Computed values

The (110) surface of RuTi in Pm-3m (10.7 Å film) was studied in DFT-LDA, where its workfunction equals 4.8 eV.
The (11-20) surface of wurtzite MgTe in P63mc (11.4 Å film) was studied in PW91, where its ionization potential equals 5.9 eV.
The (010) surface of SiGe in Pmm2 (21.8 Å film, hydrogen-capped) was studied in DFT (PBE), where its ionization potential equals 4.5 eV.
Within DFT (PBE), CuPt-ordered GaInP2(11-20) surface (8.1-Å-thick slab) is found to have an ionization potential of 5.3 eV.
Within DFT (PBEsol), Ti2CN(11-20) surface in R-3m (8.9-Å-thick slab) is found to have a mean density of states in a window of roughly ±0.2 eV centred on EF of 0.421 states/eV per atom.
Within DFT-LDA, a two-dimensional crystal of tin copper oxide (SnCuO2) in P4mm (layer count 1) (remark: doubtful) is found to have a mean density of states in a window of roughly ±0.2 eV centred on EF of 0.237 states/eV per atom.
A neutral As-on-Sb antisite defect (As(Sb)) (next to 4 Al) in Al6GaAs5Sb2 in Cm (42-atom supercell, referenced to the pure elements) was studied in PW91 (remark: doubtful: it includes the strain energy of another functional's geometry), where its ΔEf equals -1.0 eV.
nickel monophosphide(010) surface in Pbca (6.9-Å-thick slab) was studied in MACE-MPA-0 (machine-learned potential), where its surface energy γ equals 0.9 J m-2.
Within PET-OMAD-S (machine-learned potential), the (100) surface of W5Mo2 in Fmmm (4.8 Å film) is found to have a surface energy γ of 4.1 J m-2.
Within PBE+D3(BJ), O on the N site (O(N)) (site 1 of 2) in beta-silicon nitride (site fraction 1/16) (remark: doubtful) is found to have a net spin magnetization integrated over the cell of 0.001 Bohr magnetons and a largest atomic spin magnetic moment of 0.000 Bohr magnetons.
Within DFT (PBE), a (010)-oriented surface of brookite (titanium dioxide) (13.9-Å-thick slab) is found to have an ionization potential of 7.7 eV. Experiment gives TiO2 (phase not stated) an ionisation energy of 7.3 eV.
Within DFT-LDA, intermetallic MoAl2(010) surface in Cmmm (6.1-Å-thick slab) is found to have a workfunction of 4.5 eV.